[PBE] MoWSe₂Te₂ (Imm2), uniaxial strain ∥ [001]: +2%: directionally averaged hole effective mass (harmonic mean) = 1.061 m_e
[PBEsol] Ag₂Mo₅ (Fmmm), -2.25% biaxial strain in (001), no Poisson relaxation: electronic DOS in a window of about ±0.2 eV centered on the Fermi energy = 0.653 states/eV per atom, energy difference ΔE with respect to the unstrained lattice = 30.43 meV per atom, mean in-plane stress (negative in compression) = -14.32 GPa
[SevenNet-0 (machine-learned potential)] Ga₂Pb₂Au (Aea2): lowest optical phonon frequency at Γ (imaginary shown as negative) = 28.07 1/cm
[revPBE+D3(BJ)] α-Bi, shear strain of +3% between the [1-100] and [0001] directions (remark: doubtful: the k-mesh, or the interpolation on it, may be too coarse): electronic DOS in a window of about ±0.2 eV centered on the Fermi energy = 0.067 states/eV per atom